Simulation summary

## Lu4FeCo3C4 [Pmmm]
DFT (PBEsol) results
net magnetic moment μ: 0.0 Bohr magnetons per atom

## tetragonal TaAs [No. 109]
r2SCAN meta-GGA results
cell volume per atom: 17 Å³/atom